ZB InAs, substitutional nickel on the indium site, uncharged, 3 unpaired e⁻ | PBEsol (remark: from a small supercell, whose images affect the defect strongly; the host's gap nearly or wholly closes in this functional; sensitive to a small gap between the defect's levels) | spring constant for stretching between nickel and the closest arsenic atom: 4.9 eV/Å² | radial force constant kr between Ni and each of the 2nd to 4th closest neighbouring As atoms: 4.5 eV/Å²